First-principles data

- cubic Al$_{8}$Cu$_{3}$Ru (space group Pm$\bar{3}$m), neutral aluminum vacancy defect (Vac$_{Al}$), 24-atom cell, μ$_{i}$ = μ$_{i}$(pure element): BEEF-vdW (remark: doubtful: it includes the strain energy of another functional's geometry) ΔE$_{f}$ 1.89 eV
- Cu3Au-type Ni$_{3}$Mn, molybdenum dopant on a manganese site (Mo$_{Mn}$), 1/8 substitution: hybrid DFT (HSE06) (remark: doubtful: it includes the strain energy of another functional's geometry) substitution energy E$_{sub}$ 0.94 eV
- tetragonal AlGaBaTe$_{4}$(100) slab (space group P4/nbm), 8.4 Å slab: r²SCAN+D4 EA 3.71 eV
- D019 Fe3Sn (space group P63/mmc), Si substituting for Sn, 16.7% Si: PBEsol+DMFT maximum PM-phase persistent d-shell moment 2.022 μ_B, maximum equal-time d-shell moment 2.441 μ_B
- cubic Al$_{2}$Ta$_{3}$C (space group P4$_{1}$32), phosphorus dopant on a carbon site (P$_{C}$), 1/4 substitution: SCAN (remark: doubtful: it includes the strain energy of another functional's geometry) substitution energy E$_{sub}$ 0.75 eV
- CoC$_{4}$N$_{2}$H$_{4}$Cl$_{2}$, sheet: HSEsol highest spin moment of any atom 2.658 μ_B
- tetragonal AuFrI$_{2}$Cl(100) slab (space group I4/mmm), 12.2 Å slab: hybrid DFT (HSE06) theoretical band gap 1.57 eV
- triclinic ordered PtSe$_{1.2}$Te$_{0.8}$ (space group P$\bar{1}$), neutral platinum-on-tellurium antisite defect (Pt$_{Te}$) (site 1 of 2), 30-atom cell, μ$_{i}$ = μ$_{i}$(pure element): hybrid DFT (HSE06) (remark: doubtful: it includes the strain energy of another functional's geometry) ΔE$_{f}$ 1.13 eV